DFT results

[HSE06+D3(BJ)] triclinic Hf2 S3 Se3 Ti1 (P1): alloy formation enthalpy from the R3̄ parent compounds Hf₂TiSe₆ and Hf₂TiS₆ = 3.115 meV atom⁻¹